Simulation summary

With DFT-r2SCAN, we obtain for the fcc Cu(111) / 6 atomic planes of rock-salt TiN(001) / fcc Cu(111) junction (listed from the bottom up, matched at 5:3:5 surface cells, strained by up to 2.3%, each crystal's close-packed rows turned from the last one's by 14° then 14°, the two leads aligned) (remark: an idealized interface) a net Bader charge per area of the lower Cu of -1.0 e/nm², a net Bader charge per area of the TiN of 2.0 e/nm² and a net Bader charge per area of the upper Cu of -1.0 e/nm².

With DFT-r2SCAN, we obtain for the fcc Cu(111) / bcc Mo(001) junction (bottom layer named first, 9:5 surface-cell coincidence, residual strain ≤ 1.1%, close-packed rows at 16° to those of the preceding crystal) (remark: an idealized interface) a net Bader charge per area of the lower Cu of -3.2 e/nm² and a net Bader charge per area of the upper Mo of 3.2 e/nm².

With DFT-r2SCAN, we obtain for the Cu(111)–Rh(111) junction of two fcc metals (bottom layer named first, 13:12 surface-cell coincidence, residual strain ≤ 1.1%, close-packed rows at 16° to those of the preceding crystal) (remark: an idealized interface) a net Bader charge per area of the lower Cu of 1.2 e/nm² and a net Bader charge per area of the upper Rh of -1.2 e/nm².